Calculated properties

C14H18CoN12O8 (space group P-1) was studied in r²SCAN+rVV10 shifted to the HSE06 gap, where its n(589 nm) at 27° from the a axis equals 1.50, its refractive index (589 nm, 19° from c) equals 1.77 and its refractive index for 589 nm light polarised at an angle of 25° to the b-axis equals 1.89.

Within r²SCAN, Bi3NiPd12 (space group P4/mmm, #123) is found to have a cell volume per atom of 16 Å³ per atom.